First-principles data

compound & symmetry & system & functional & maximum first-shell bond length around osmium [Å] & relative volume variation [%] \\
\hline
orthorhombic Nb11Os & Immm, #71 & at 12 GPa & r2SCAN & 2.767 & -5.505 \\